DFT results

BaAlGaPo4 (space group No. 23) | MS0 | mean electron mass 0.24 m_e
YGa4AlAs6 (space group P3m1) | PBEsol | energy of formation -0.38 eV/atom
La2C2N4IBr (space group No. 6) | r²SCAN | mean electron mass 1.86 m_e
ordered Sc0.75Al0.25N (space group No. 12), (001)-plane biaxial strain: +0.75% | B3LYP | calculated band gap 1.78 eV
BaAl2As2 (space group R-3m) | MACE-MPA-0 (machine-learned potential) | shear modulus (Hill average) 30.71 GPa | Young's modulus (Hill average) 77.23 GPa | elastic constant C11 92.46 GPa | elastic constant C12 23.71 GPa | elastic constant C13 37.86 GPa | elastic constant C33 95.62 GPa
YNbSi (space group No. 129) | HISS | volume 20.6 Å³/atom
KAgTe (space group No. 187) | LDA | energy of formation -0.61 eV/atom
PtPdNi4 (space group No. 216), at the lattice parameters of MnPdNi4 | PBEsol (remark: without LO-TO splitting) | top optical phonon 426 cm-1
SrCdSn2O6 (space group R3) | HSE06 | calculated band gap 3.23 eV
CsNaK2I4 (space group No. 10) | HISS | mean electron mass 0.35 m_e
BiMoN3 (space group No. 26) | PET-OMat-S+D3(BJ) (machine-learned potential) | energy of formation 0.06 eV/atom
Ta2V2CN3 (space group No. 156) | PBEsol | volume 9.7 Å³/atom
Ca6MgCd3In2 (space group No. 107) | HSE06 | density of states within about 0.4 eV of the Fermi level 0.482 states/eV per atom
SrIrNiZn (space group No. 160) | MACE-MPA-0 (machine-learned potential) | elastic constant C44 13.16 GPa | Poisson's ratio (Hill average) 0.319 | longitudinal speed of sound in a polycrystal 3.674 km/s | transverse speed of sound in a polycrystal 1.894 km/s | elastic Debye temperature 229.2 K
TiSi2-type RuAl2, (100)-plane biaxial strain: +0.5% | rev-vdW-DF2 | energy relative to the unstrained cell 0.808 meV/atom | mean in-plane stress, positive in tension 1.830 GPa
Sn2F3I (space group Cmcm) | SOGGA | calculated smallest direct gap 2.570 eV
In2GaF5 (space group No. 107) | QSGW | calculated smallest direct gap 5.735 eV
LaLuInF7 (space group Amm2) | optB88-vdW | hole mass (harmonic mean over directions) 4.809 m_e
Na2MgSnSe4 (space group No. 82), P = 1 GPa | PET-OMAD-S (machine-learned potential) (remark: doubtful: it relaxed to a cell whose proportions differ from the given one's by over 8%) | lowest optical phonon at the zone centre (negative if imaginary) 45.77 cm⁻¹
ordered Ga0.5Al0.5P (space group No. 160), (0001)-plane biaxial strain: -0.75% | PET-OMAD-S (machine-learned potential) (remark: without LO-TO splitting) | top optical phonon 438 cm-1
ordered GaSe0.5S0.5 (space group No. 160) | PBEsol | volume 19.4 Å³/atom
Li6ZrSn (space group No. 38) | r²SCAN | density 2.639 g/cm³ | mean distance to the nearest neighbour 2.898 Å | lattice constant a 4.807 Å | lattice constant b 5.841 Å | lattice constant c 11.28 Å | mean distance from the Li site to its 12 nearest neighbours 3.051 Å
In2AlPTe3 (space group No. 8) | r²SCAN | mean distance from In to its 4 nearest neighbours 2.754 Å
In4GaAs3Sb2 (space group No. 160), (11-20)-plane biaxial strain: +1.5% | r²SCAN (remark: without LO-TO splitting) | top optical phonon 216 cm-1